Simulation summary

| formula | space group | theory | mean distance from Sr to its 16 nearest neighbours [Å] |
|---|---|---|---|
| SrEuIr4Ge4 | Cmmm | GGA-PBEsol | 3.291 |
| BaSrAg2Ga6 | Amm2 | r2SCAN meta-GGA | 3.481 |